Task: estimate the r²SCAN+rVV10 result for non-crystalline Si₀.₅₈₂B₀.₄₁₈:H (21 at.% H, mass density 2.183 g cm⁻³) (remark: a learned potential made the glass; this method failed its lab check; its conductivities tend to be low).
Answer: Allen-Feldman thermal conductivity (600 K) 0.644 W/(m K)

Task: estimate the r²SCAN result for non-crystalline Si₂₄.₅Mg₁₃.₂O₆₂.₃ (remark: a learned potential made the glass).
Answer: static dielectric constant 5.983

Q: What does r²SCAN give for non-crystalline Ta₂₁.₆Al₈.₂Ga₁.₆O₆₈.₇ (remark: a learned potential made the glass)?
A: The static dielectric constant is 13.216.

Q: What does r²SCAN give for a N interstitial (Nᵢ) in non-crystalline InGaZnO₄ (average over sites) (remark: the same calculation in HSE06 failed its lab check; a learned potential made the glass)?
A: The transition level above valence band (+1/0) is 1.02 eV, the transition level above valence band (0/-1) is 1.48 eV, the transition level above valence band (-1/-2) is 2.58 eV, the transition level above valence band (-2/-3) is 1.94 eV, the transition level above valence band (+1/-1) is 1.25 eV and the transition level above valence band (-1/-3) is 2.26 eV.

Q: What does r²SCAN+rVV10 give for amorphous Hf59Ti29Y12 oxide (remark: a learned potential made the glass)?
A: The harmonic heat capacity (100 K) is 0.136 J/(g K), the harmonic heat capacity (150 K) is 0.209 J/(g K), the harmonic heat capacity (200 K) is 0.266 J/(g K), the harmonic heat capacity (250 K) is 0.310 J/(g K), the harmonic heat capacity (300 K) is 0.342 J/(g K) and the harmonic heat capacity (400 K) is 0.382 J/(g K).

Q: What does r²SCAN+rVV10 give for non-crystalline Si–C–N–H (26 at.% Si, 45 at.% C, 7 at.% N and 22 at.% H, 2.226 g/cm3) (remark: a learned potential made the glass)?
A: The harmonic heat capacity (500 K) is 1.20 J/(g K) and the harmonic heat capacity (600 K) is 1.31 J/(g K).

Q: What does r²SCAN+rVV10 give for non-crystalline germanium-antimony-selenium (12 at.% Ge, 19 at.% Sb and 69 at.% Se) (remark: a learned potential made the glass)?
A: The mean Born charge (Ge) is 2.56 e, the mean Born charge (Sb) is 2.97 e and the mean Born charge (Se) is -1.26 e.

Q: What does r²SCAN with HSE06's shift give for amorphous Ta54Hf46 oxide (remark: a learned potential made the glass)?
A: The calculated Tauc gap is 4.841 eV and the refractive index at 633 nm is 2.098.